Computed values

When Li4ScCr3Si4O16 [P2] is calculated with r2SCAN+U, the B0 is 175 GPa. When P2Si7Zn [I-4m2, tetragonal] is calculated with DFT (r2SCAN), the B0 is 95 GPa. We ran r2SCAN+rVV10 on S2SeY2 [C2/c, monoclinic] and found that its B0 is 74 GPa. We ran DFT (r2SCAN) on ilmenite-type MgGeO3 [R-3] and found that its B0 is 188 GPa. When it is measured, the bulk modulus is 195 GPa (ilmenite, diamond-anvil powder XRD). When CrO5Zr [Pnma, orthorhombic] is calculated with DFT (r2SCAN), the B0 is 92 GPa. We ran DFT-PBEsol on Cu2Ni10Y5 [Imm2, orthorhombic] and found that its B0 is 124 GPa. We ran DFT (r2SCAN) on Al7BN8 [Cm, monoclinic] and found that its B0 is 221 GPa. We ran DFT (r2SCAN) on HgN4Ti5Zn [P3m1, trigonal] and found that its B0 is 186 GPa. We ran r2SCAN+rVV10 on As3B5S3 [Pna21, orthorhombic] and found that its B0 is 113 GPa. We ran r2SCAN+rVV10 on Na2Y2Zr2N5 [P-3m1] and found that its B0 is 87 GPa. When Au4IrPd11Sb4Sn12 [Cm, monoclinic] is calculated with DFT (r2SCAN), the B0 is 111 GPa. We ran DFT (r2SCAN) on Re2GaAlSi2 [P4mm] and found that its B0 is 223 GPa. When S6Se2Ti3Zn2 [P4332, cubic] is calculated with r2SCAN+rVV10, the B0 is 64 GPa. We ran DFT (r2SCAN) on Gd3H2N3OSi [Cmc21, orthorhombic] and found that its B0 is 109 GPa. We ran r2SCAN+U on Mg2Ni2Ta2O9 [P-3c1] and found that its B0 is 175 GPa. When C6MoSb2Ti8 [Cm, monoclinic] is calculated with DFT (r2SCAN), the B0 is 162 GPa.